Sr2CuNi3P4 (P-4m2) | AM05 | mean density of states in a window of roughly ±0.2 eV centred on E_F 0.466 states/eV per atom
Ta4Pd (I4/m), at 5 GPa | r2SCAN+SOC | mean density of states in a window of roughly ±0.2 eV centred on E_F 0.835 states/eV per atom
In2Au4Ca (No. 139), lattice fixed to that of CaAu4Ag2 | DFT-PBEsol | mean density of states in a window of roughly ±0.2 eV centred on E_F 0.321 states/eV per atom
In2Au2AgNi (No. 156) | DFT (LDA) | mean density of states in a window of roughly ±0.2 eV centred on E_F 0.293 states/eV per atom
TiSe2 (No. 186) | r2SCAN+rVV10 | mean density of states in a window of roughly ±0.2 eV centred on E_F 0.261 states/eV per atom
Pd2LuSb (No. 225) | DFT-r2SCAN | mean density of states in a window of roughly ±0.2 eV centred on E_F 0.240 states/eV per atom | average Fermi velocity 6.025 10⁵ m/s
PbRuBa2S6 (No. 123), at a pressure of 2 GPa | DFT-PBEsol | mean density of states in a window of roughly ±0.2 eV centred on E_F 0.554 states/eV per atom | maximum atom-resolved spin moment 1.703 μ_B
Cr7V (No. 139) | r2SCAN+rVV10 | mean density of states in a window of roughly ±0.2 eV centred on E_F 0.533 states/eV per atom
Ti2Te3 (No. 148) | DFT-HSE06 | mean density of states in a window of roughly ±0.2 eV centred on E_F 0.406 states/eV per atom
Cu6AgNi (No. 25), +1% (010) biaxial strain | SG4 | mean density of states in a window of roughly ±0.2 eV centred on E_F 0.405 states/eV per atom
Re2NbSe2Te4 (No. 156) | optPBE-vdW | mean density of states in a window of roughly ±0.2 eV centred on E_F 0.862 states/eV per atom | spin polarisation of the electronic states near the Fermi level 18.82 % | maximum atom-resolved spin moment 0.600 μ_B
B2 CoFe (Pm-3m), +0.8% uniaxial strain along [001] | DFT-PBEsol | mean density of states in a window of roughly ±0.2 eV centred on E_F 0.826 states/eV per atom | average Fermi velocity 3.610 10⁵ m/s | spin polarisation of the electronic states near the Fermi level -62.21 % | maximum atom-resolved spin moment 2.716 μ_B | E_MCA (positive: easy axis, negative: easy plane) 0.009 meV per atom | MAE per unit volume (positive for easy-axis anisotropy) 0.135 MJ/m³; vs lab value: unstrained Fe0.5Co0.5 (alloy): magnetic anisotropy constant = -0.0068 MJ/m³ (293 K, K1; composition in %); unstrained CoFe (Pm-3m): ordered moment = 2.9 μB (for Fe, ordered alloy, neutron diffraction and magnetometer)
AlZn3Sr2 (No. 187), +2% (11-20) biaxial strain | DFT-PBEsol | mean density of states in a window of roughly ±0.2 eV centred on E_F 0.652 states/eV per atom | mean biaxial stress (tension positive) 1.491 GPa
InPdSr (No. 189) | DFT-PBEsol (remark: doubtful) | mean density of states in a window of roughly ±0.2 eV centred on E_F 0.534 states/eV per atom
YLa2SbP (No. 26) | vdW-DF3-opt1 | mean density of states in a window of roughly ±0.2 eV centred on E_F 0.956 states/eV per atom
NiPd2Fe (No. 10), at a pressure of 4 GPa | DFT-PBEsol | mean density of states in a window of roughly ±0.2 eV centred on E_F 0.971 states/eV per atom | average Fermi velocity 3.019 10⁵ m/s | spin polarisation of the electronic states near the Fermi level -69.35 % | maximum atom-resolved spin moment 2.966 μ_B